Computed values

- tetragonal P42/nmc ZrO₂ with Y and Mo substituting 12.5% and 6.25% of the cations, respectively, stress-free, one quasi-random Zr26Y4Mo2O64 cell: DFT (PBEsol) (remark: the same calculation in r2SCAN+rVV10 missed its lab check) ΔE relative to the polar Pca2_1 phase -27.3 meV per formula unit
- a-Si₃N₄ surface bearing 4.3 NH₂ groups and 4.3 NH groups per nm², reaction N-H* + Mo(MeCp)(CO)2(NO) → N-Mo(CO)2(NO)* + MeCpH (Mo(MeCp)(CO)2(NO) = dicarbonyl(methylcyclopentadienyl)(nitrosyl)molybdenum) at a full inhibitor layer of acetic acid (bound by AcOH + NH2* → C2H3O2* + NH3; 4.3 per nm²), less one molecule per cell,, 1.16 nm² cell, gas at 10 Pa: transition-state theory on r²SCAN+rVV10 (remark: not checked against measurements; its edge-sharing tetrahedra may be unusually reactive; one patch of a glass that a learned potential made; the slab has a lower form; with estimated vibrations) log10 of the pre-exponential factor for the reaction from the adsorbed state in s⁻¹ at 250 °C 11.7, log10 of the first-order rate constant for reaction of the adsorbed species, in s⁻¹, at 250 °C -9.2
- gaseous YMe2, name: dimethylyttrium: binary-encounter-Bethe (BEB) theory on Hartree-Fock orbitals with an ωB97M-V threshold (remark: not checked against measurements; Hartree-Fock's electronic state may differ from DFT's) peak electron-impact total ionization cross section (TICS) 12.1 Å², incident electron energy at maximum ionization cross section 60 eV
- a-Ta₂O₅ with an OH site density of 4.7 sites/nm², reaction [C2H3O2]* + MoCl5 → Cl* + [C2H3O2]MoCl4* at a full inhibitor layer of acetic acid (bound by AcOH + OH* → C2H3O2* + H2O; 3.9 per nm²), less one molecule per cell,, 1.27 nm² cell, gas at 10 Pa: transition-state theory on optB88-vdW//r²SCAN+rVV10 (remark: not checked against measurements; a higher saddle may lie on the way; an unconfirmed saddle; one patch of a glass that a learned potential made; other bonds change too; the slab has a lower form; with estimated vibrations) log10 of the first-order rate constant for reaction of the adsorbed species, in s⁻¹, at 400 °C 9.3
- amorphous In-Ga-Zn-O (In:Ga:Zn = 1:2:1), O atom (bonded to 1 In, 2 Ga and 1 Zn at 1.91 to 2.28 Å), defect-free, quenched sample 1: HSE06 on r²SCAN geometries (remark: such values missed their lab check; a learned potential made the glass) C_Q (e²qQ/h) of ¹⁷O 2.29 MHz
- reaction SiF* + H* → HF* + Si* on Ni/Si-terminated NiSi(010) (axes b < a < c): rev-vdW-DF2 (remark: this method missed its lab check) energy barrier measured from the isolated adsorbed reactants 2.26 eV
- wurtzite Al₀.₆₇Sc₀.₃₃N alloyed with La at 8.33% of the cation sites, (0001) film at +1% biaxial strain, one quasi-random Al28Sc16La4N48 cell, single domain: r²SCAN+rVV10 (remark: this method missed its lab check) d33,f along the film normal 13.33 pm/V
- amorphous indium zinc oxide with an atomic In:Zn ratio of 1:3, In atom (neighbours O at 2.07, 2.08, 2.15, 2.17 and 2.31 Å; nearest metal Zn at 2.92 Å; 3.84 Å from the defect) at an O vacancy (charge +1; the missing O was bonded to 2 In and 2 Zn; nearest metals In at 1.8 Å, In at 2.3 Å, Zn at 2.5 Å, Zn at 2.9 Å and Zn at 2.9 Å): HSE06 on r²SCAN geometries (remark: a learned potential made the glass; it may ionize in a larger cell; this form is never the stable one in HSE06) local s spin magnetization inside the PAW sphere 0.004 electrons, atomic p spin population (PAW sphere) 0.000 electrons, d-projected spin population within the atomic PAW sphere 0.000 electrons